Calculated properties

The ligand transfer F* + NbCl5 → Cl* + NbFCl4, which hands Cl to a top Al atom (originally bonded to 2 O and 2 F) on non-crystalline Al₂O₃ with 7.2 F atoms per square nanometre (1.11 nm² cell) was studied in r2SCAN+rVV10 (remark: one patch of a glass that a learned potential made; the surface is metastable, as it has a lower form), where its product-state length of the new Cl-Al bond equals 2.08 Å.